Computed values

| formula | symmetry | case | theory | calculated band gap [eV] |
|---|---|---|---|---|
| Na2InAlSe4 | I-4 | on the lattice of Ag2InAlSe4 | DD-RSH-CAM | 4.07 |
| CaMgAgLa | F-43m | - | LDA+U+SOC | 0.00 |
| Pd4SnBi | F-43m | at the lattice parameters of Ag4SnBi | HSE06 | 0.00 |
| Ti3Cu2Zn | P4/mmm | - | HSE06 | 0.00 |
| CoPt3Al4 | R3 | under 1.5 GPa pressure | r2SCAN+rVV10 | 0.00 |
| Cd7Se4Te3 | R3m | - | r2SCAN | 0.00 |
| HfAl2 | P6/mmm | - | HSE06 | 0.00 |
| CdGeBr6 | R-3 | on the lattice of CdSiBr6 | BEEF-vdW | 0.52 |